Crystal; Symmetry; Method; ΔE_f [eV/atom]; measured
InGa₃AlP₅; Cm, No. 8; r2SCAN; -0.5; -
monoclinic Ga2S3; Cc; PBEsol; -0.7; formation enthalpy -122.8 kcal/mol (298 K)